DFT results

LaPtGa₃(100) (I4mm, #107), 6.5 Å slab | DFT (r2SCAN) | specific surface energy 1.23 J/m²
Sc₂Rh₄ZnAgB (I4mm, #107) | PBEsol+DMFT | largest long-lived d-shell local moment in the paramagnetic state 0.027 Bohr magnetons | largest equal-time local magnetic moment of any d shell 1.162 Bohr magnetons | quasi-particle mass in units of the bare band mass 1.051
LaZn₄(100) (Cmcm, #63), 9.4 Å slab | DFT (r2SCAN) | WF 3.86 eV
chalcopyrite-type zinc silicon phosphide, Pb_Si defect, Pb doping level: 25% | hybrid DFT (HSE06) | a 5.481 Å | c lattice constant 10.75 Å | average of the 4 shortest interatomic distances from the doping site 2.540 Å | relative change in volume per atom 6.023 %
IrGe2 (C2/m), neutral Ge vacancy (site 2 of 3), 36-atom cell | hybrid DFT (HSE06) (remark: doubtful) | electronic density of states near the Fermi level (within about 0.4 eV) 0.301 states/eV per atom
Pb₂AlTaO₆ (Fm-3m, #225), Oᵢ× defect, 30-atom supercell, referenced to the pure elements | BEEF-vdW (remark: doubtful: it includes the strain energy of another functional's geometry) | defect formation energy 2.54 eV
Tl2HgBr4 (C2/m), (001) surface, 7.4 Å film | BEEF-vdW | E_vac − E_CBM 3.52 eV
La₃O₄At (P4/mmm, #123), S_O defect, 1-in-16 replacement | DFT (r2SCAN) | a 4.211 Å | c lattice constant 9.997 Å | average of the 4 shortest interatomic distances from the doping site 2.693 Å | relative change in volume per atom 3.283 %
Sr2CuSO2 (Immm) | DFT (r2SCAN) | volume per atom 18.0 Å^3/atom
SrLa₃Ti₄O₁₂ (Pmm2, #25), N_O defect (site 2 of 6), 1-in-24 replacement | hybrid DFT (HSE06) | ΔE_sub 2.11 eV
MnP-type PtGe (Pnma), (110) surface, 7.8 Å film | r2SCAN+SOC | WF 4.81 eV
Bi₅SbS₄Te₅ (Cm, #8) | rVV10 | formation energy -0.28 eV per atom
AgMnBr3 (C2/m), neutral Mn-on-Ag antisite, 30-atom cell, from the pure elements | hybrid DFT (HSE06) (remark: doubtful: it includes the strain energy of another functional's geometry) | defect formation energy 0.39 eV
Hf₂ZrNi₃Ga₃ (Amm2, #38) | DFT (r2SCAN) | mass density 10.09 g/cc | nearest-neighbor distance averaged over all atoms 2.550 Å | a 3.396 Å | cell length b 11.86 Å | c lattice constant 6.811 Å | average distance from Hf to its 11 nearest neighbors 2.816 Å
In₃Te(001) (Pnma, #62), 12.9 Å slab | hybrid DFT (HSE06) | theoretical bandgap energy 0.00 eV
SrCaAuAg (F-43m, #216) | hybrid DFT (HSE06) (remark: doubtful: it includes the strain energy of another functional's geometry) | formation energy -0.43 eV per atom
Cs2GeCl3Br (Fmm2) | DFT (r2SCAN) | volume per atom 35.3 Å^3/atom
Zn2SiO4-V (Imma), Co substituting for Si, 1 in 4 | hybrid DFT (HSE06) | theoretical energy gap between occupied and unoccupied states 1.648 eV | M_tot per cell 5 Bohr magnetons | maximum spin magnetic moment on a single atom 3.181 Bohr magnetons
BaCuGe₃(100) (I4mm, #107), 9.0 Å slab | hybrid DFT (HSE06) (remark: doubtful: it includes the strain energy of another functional's geometry) | specific surface energy 0.63 J/m²
Ca₂PtNiN (P4/mmm, #123), Pb_Pt defect, 1-in-6 replacement | r2SCAN+SOC | electronic density of states near the Fermi level (within about 0.4 eV) 0.446 states/eV per atom
Ti4NbMoSi2 (Pm) | PET-MAD-S 1.6 (machine-learned potential) | S-wave velocity of the polycrystalline material 3.570 km s⁻¹ | ΘD (elastic) 476.9 K
Ca₂CuO₂Cl₂ (calcium copper oxychloride) (I4/mmm, #139), (100) face, 9.6 Å slab | DFT (PBEsol) (remark: doubtful) | WF 4.59 eV
CsAu₂P (Cmcm, #63) | DFT (r2SCAN) (remark: doubtful) | electron effective mass 0.23 m_e
Sc₅Ru₄In(101) (P4/mmm, #123), 6.3 Å slab | DFT (PBEsol) | specific surface energy 2.10 J/m²
Hf₂Zr₃Rh₃ (Immm, #71) | DFT (PBEsol) | a 3.385 Å | cell length b 4.666 Å | c lattice constant 18.36 Å | mass density 10.76 g/cc | nearest-neighbor distance averaged over all atoms 2.773 Å | shortest interatomic distance 2.769 Å
MgCd₂Se₃ (Cm, #8), Mgᵢ× defect, 24-atom supercell, referenced to the pure elements | r2SCAN-L (remark: doubtful: it includes the strain energy of another functional's geometry) | defect formation energy 1.30 eV
Ti₂CoIrRh₂ (P2/c, #13) | hybrid DFT (HSE06) | electronic density of states near the Fermi level (within about 0.4 eV) 0.484 states/eV per atom
BaSrMgAs₂ (Cmc2₁, #36) | DFT (r2SCAN) | volume per atom 30.6 Å^3/atom
Y₃Te₂Se (I4/mmm, #139) | r2SCAN+SOC | electronic density of states near the Fermi level (within about 0.2 eV) 0.484 states/eV per atom
TiPt₂Cu (I4/mmm, #139), Ta_Ti defect, Ta doping level: 20% | TM | electronic density of states near the Fermi level (within about 0.4 eV) 0.394 states/eV per atom
In5GaP5As (Cm), Te substituting for P (site 5 of 5), 1 in 15 | mTASK | theoretical widest band gap in the vicinity of the Fermi level 1.440 eV | theoretical energy gap between occupied and unoccupied states 0.000 eV
La₂Pd₃Zn₆ (P-62m, #189) | DFT (PBEsol) | volume per atom 18.5 Å^3/atom